Simulation summary

Within HSE06, Fe(Cu) in tetragonal Hf4RhCu (P4/mmm) (1 in 4) is found to have a DOS within ~0.4 eV of EF of 0.520 states/eV per atom. Within HSE06, tetragonal TiPtNiZn (I-4m2) is found to have a DOS within ~0.4 eV of EF of 0.220 states/eV per atom. Within HSE06, neutral V(Bi) in hexagonal Pt2BiSb (P-6m2) (32-atom cell) is found to have a DOS within ~0.4 eV of EF of 0.435 states/eV per atom. Within r2SCAN+SOC, HfZrCN (P4mm) is found to have a DOS within ~0.4 eV of EF of 0.227 states/eV per atom. A neutral Zr-on-Hf antisite in HfZr5N6 (P-6m2) (48-atom cell) was studied in PBEsol, where its DOS within ~0.4 eV of EF equals 0.253 states/eV per atom. monoclinic Nb12Al13Co (P2/m) (far pair) was studied in LDA, where its DOS within ~0.4 eV of EF equals 0.607 states/eV per atom. Zn substituting for Ag in Hf2AgCu (P4mm) (1 in 8) was studied in optB88-vdW, where its DOS within ~0.4 eV of EF equals 0.512 states/eV per atom. Within HISS, neutral V(Pd) (site 1 of 4) in monoclinic Pd7In3 (C2/m) (30-atom cell) is found to have a DOS within ~0.4 eV of EF of 0.230 states/eV per atom. Neutral V(Au) in orthorhombic AuCu5 (Cmmm) (36-atom cell) was studied in mTASK, where its DOS within ~0.4 eV of EF equals 0.274 states/eV per atom. Within HSE06, neutral V(Ba) in tetragonal Ba2Ag6As5 (I4/mmm) (26-atom cell) is found to have a DOS within ~0.4 eV of EF of 0.253 states/eV per atom. Within HISS, In(Zn) (site 3 of 3) in hexagonal Zn7Al (P-6m2) (1 in 21) is found to have a DOS within ~0.4 eV of EF of 0.201 states/eV per atom. trigonal Ru5Co7 (P3m1) was studied in TPSS, where its DOS within ~0.4 eV of EF equals 1.076 states/eV per atom, its degree of spin polarisation around EF equals -25.96 % and its maximum spin magnetic moment on a single atom equals 1.822 μ_B. Cd(Ta) in L12 TaIr3 (1 in 8) was studied in rMS-RPBEl, where its DOS within ~0.4 eV of EF equals 0.524 states/eV per atom. Within r2SCAN+D3(BJ), neutral V(Se) (3-fold site) in rhombohedral Sb10Se3 (R-3m) (52-atom cell) is found to have a DOS within ~0.4 eV of EF of 0.216 states/eV per atom. Rh substituting for V in VPd3 (Pm-3m) (1 in 8) was studied in r2SCAN+rVV10, where its DOS within ~0.4 eV of EF equals 0.962 states/eV per atom, its degree of spin polarisation around EF equals 34.80 % and its maximum spin magnetic moment on a single atom equals 1.827 μ_B. Ti(V) (site 3 of 3) in rhombohedral Hf2Ta2V3C7 (R3m) (16.7% Ti) was studied in v2-sregTM, where its DOS within ~0.4 eV of EF equals 0.350 states/eV per atom. Within rMS-RPBEl, Au substituting for Ni in CoNi2Al4 (R-3m) (1 in 8) is found to have a DOS within ~0.4 eV of EF of 0.283 states/eV per atom. AlNbCN (P3m1) was studied in r2SCAN+SOC, where its DOS within ~0.4 eV of EF equals 0.458 states/eV per atom. Within HSE06, a neutral Mg-on-Pd antisite (site 4 of 4) in MgTi2Pd9 (P4/mmm) (48-atom cell) is found to have a DOS within ~0.4 eV of EF of 0.257 states/eV per atom. Neutral V(Cu) in tetragonal Hf2Cu2Ga (P4/mbm) (30-atom cell) was studied in vdW-DF-cx, where its DOS within ~0.4 eV of EF equals 0.668 states/eV per atom. Within LDA, neutral V(Sr) in hexagonal SrMgCu2 (P6_3/mmc) (32-atom cell) is found to have a DOS within ~0.4 eV of EF of 0.468 states/eV per atom. Within MS1, neutral V(In) (next to 2 Sb and 4 Se) in tetragonal In4SbSe3 (I4/mmm) (32-atom cell) is found to have a DOS within ~0.4 eV of EF of 0.293 states/eV per atom. Within r²SCAN, tetragonal Ag5ZnSb (P4/mmm) is found to have a DOS within ~0.4 eV of EF of 0.339 states/eV per atom. A neutral Co interstitial in Ti5Co2 (C2/c) (28-atom cell) was studied in PBEsol (remark: doubtful: it relaxed to a cell whose proportions differ from the given one's by over 8%), where its DOS within ~0.4 eV of EF equals 1.060 states/eV per atom.